Calculated properties

Formula & Symmetry & System & Theory & Remark & Result \\
\hline
gaseous YH3 & - & name: yttrium trihydride & binary-encounter-Bethe (BEB) theory on Hartree-Fock orbitals with an ωB97M-V threshold & not checked against measurements; Hartree-Fock's electronic state may differ from DFT's & σ_max (total electron-impact ionization) 6.95 Å²; electron energy E_max at peak ionization cross section 53 eV \\
surface reaction COOH_ads → CO_ads + OH_ads on TaSi2(10-12), Si termination & - & - & rev-vdW-DF2 & not checked against measurements & energy change of the surface reaction, each species adsorbed on its own -0.90 eV \\
SiO2 (amorphous, surface OH: 4.1 nm⁻²) & - & loss peak (mostly the antisymmetric Si-O stretch of O bonded to two Si) in the infrared difference spectrum (after less before, reacting groups only, field normal to the surface, 20 cm-1 line width) of the step O-H* + O-SiMe2(NMe2)* → (O)2SiMe2* + HNMe2 (earlier: SiMe2(NMe2)2 binds at O-H and loses NMe2 as HNMe2), simulation cell of 1.5 nm² & r²SCAN+rVV10 & not checked against measurements; one small patch, and a learned potential made the glass; the product may have lower forms & per-cell reduction in infrared intensity IIR, from peak height as a single-line equivalent 82 km/mol \\
4H-carborundum & P63mc & Al_Si–C_i, 4H polytype, charge 0, spin 1/2, on the quasi-cubic site of Si, about Cs symmetry, nucleus: C with 4 Si at 1.86 to 1.90 Å, 3.02 Å from the atom with the most spin, mean of 2 alike & r²SCAN on HSE06 geometries & - & Voronoi spin population of the atom 0.018 electrons \\
the reaction CH2CHC* → CHCHC* + H* on Si-terminated NiSi2(111) & - & - & optB88-vdW//rev-vdW-DF2 & the same calculation in rev-vdW-DF2 missed its lab check & energy barrier for the surface reaction from the adsorbed initial state 1.42 eV \\
bixbyite indium sesquioxide & - & point defect Li_In, charge -2, on the In site with 6 O at 2.13 to 2.23 Å, atom: O with 1 Li at 2.06 Å and 3 In at 2.13 to 2.17 Å, 2.1 Å from the defect & r2SCAN & - & ground-state q_Bader(O) -1.29 e; defect-induced change in the Bader charge on oxygen 0.00 e \\
Si (elemental silicon) & Fd-3m & Ti dopant on the Si lattice site at the Shockley partial with 90° between its line and Burgers vector, Burgers vector 1/6⟨112⟩, line along ⟨110⟩, glide plane (111), core structure: glide set, with the double-period reconstruction, one defect per 15.4 Å of line & r2SCAN & - & nearest-neighbor distance of Ti in bulk, q = 0 2.5 Å; net charge on the titanium atom from Löwdin population analysis, for the bulk defect with total charge 0 0.92 e; bulk defect relaxation volume (q = 0) 9.2 Å3 \\
GaN (gallium mononitride) & P63mc & Ga-site Ni at an a+c mixed threading dislocation (TMD), 1/3⟨11-23⟩(1-100) slip system, dislocation line along [0001], lowest-energy core configuration found, 1 defect per 10.4 Å of dislocation length & r2SCAN & - & nearest-neighbor distance of Ni in bulk, q = 0 1.94 Å; net charge on the nickel atom from Löwdin population analysis, for the bulk defect with total charge 0 1.37 e; Hirshfeld μ(Ni), bulk site, charge state 0 1.85 μB; bulk defect relaxation volume (q = 0) -0.6 Å3 \\
bare anatase TiO2(101) & - & ordered monolayer of the phosphonic acid C4H11O3P (R-PO(OH)2 → RPO3H* + H*, R = butyl, H* on a surface anion), 5.17 molecules per nm², 2 per cell & BEEF-vdW on rev-vdW-DF2 geometries & this kind of calculation missed its lab check; such changes were mostly too negative; protons moved, so the layer isn't quite the equation's product & work function change upon coating (vacuum level shift, no band bending) -1.46 eV \\
CuAl2 (copper dialuminide) & I4/mcm & unsupported (110) film with a thickness of 1.84 nm, made, ordered fluorine adsorption at 4.9 atoms/nm² on the upper face of a slab of 17 atomic planes, each side ending in Al initially 1.35 Å from the Al plane beneath, conduction along [1-1-1] at 300 K & r2SCAN & not checked against measurements & G_ball/W (ΔEF = -0.2 eV) 15.2 G₀/nm; G_ball/W (ΔEF = -0.1 eV) 14.4 G₀/nm; G_ball/W (ΔEF = +0.1 eV) 14.4 G₀/nm; G_ball/W (ΔEF = +0.2 eV) 14.7 G₀/nm \\
the gas-phase dissociative ionization e⁻ + HfF → Hf⁺ + F + 2 e⁻ & - & - & ωB97M-V//ωB97X-D3(BJ) & not checked against measurements; includes a large, rough spin-orbit shift; spin-contaminated; an atom's spin-orbit lowering may be too small & thermochemical threshold at 0 K 13.32 eV \\
LuAlB4 & Pbam & r2SCAN structure, axes c < a < b & r²SCAN + Boltzmann transport with a constant mean free path & this method missed its lab check; the mean Hall coefficient's sign depends on the scattering that is assumed; the bands' parts of the mean Hall coefficient nearly cancel, so unequal scattering could change even its sign; so anisotropic that a polycrystal's value can lie far from the mean & ordinary Hall coefficient R0 at 295 K in a weak field parallel to a (negative for electron-like carriers) 5.75 ×10⁻¹⁰ m³/C; ordinary Hall coefficient for B ∥ b and ωcτ ≪ 1 at 295 K (RH < 0 for electrons) -1.37 ×10⁻¹⁰ m³/C; low-field ordinary Hall coefficient RH at 295 K for B ∥ c -4.09 ×10⁻¹⁰ m³/C; 295 K ordinary Hall coeff. (low field, avg. over directions, − for electrons, + for holes) 0.099 ×10⁻¹⁰ m³/C \\